Q: What does DFT-PBEsol give for Pb₂SnSTe₂(112̄0) surface (P3m1, #156) (film 8.8 angstroms in thickness)?
A: The VBM depth below vacuum is 4.62 eV.